Cobalt as a solute on the (111) face of platinum [#225] (unreconstructed stepped (332) surface, 12.8 Å wide terraces, close-packed B steps with triangular microfacets, one first-layer Pt at the terrace center replaced by Co every 8.3 Å parallel to the step) was studied in PBEsol (remark: converged only to about 0.04 eV), where its work function change relative to the clean surface equals 0.07 eV.
The N adatom on the (110) surface of nickel monoaluminide [#221] (N at the terrace centre of unreconstructed vicinal (5 4 $\bar{1}$) (terraces 10.5 Å, step line [1$\bar{1}$1]), one N every 9.9 Å of step, coordination 2 Al + 2 Ni, all of the terrace) was studied in PBEsol (remark: converged only to about 0.04 eV), where its work function change relative to the clean surface equals -0.09 eV.